DFT results

According to PBEsol ΔSCF on r²SCAN+rVV10 geometries, an Al atom (in CH3AlCl; bonded to C and Cl, and to 3 O of the surface) of the adsorbed product of the step O-H* + AlMe2Cl → O-AlMeCl* + CH4 on hydroxyl-terminated α-Al2O3(0001) at a bridging OH coverage of 15.3 nm⁻² (surface coverage 0.73 nm⁻²) (remark: its lab check passed, but had no case like this; the product may have lower forms) has a core-level Al 2p3/2 binding-energy shift (relative to the substrate's own line) of 0.34 eV.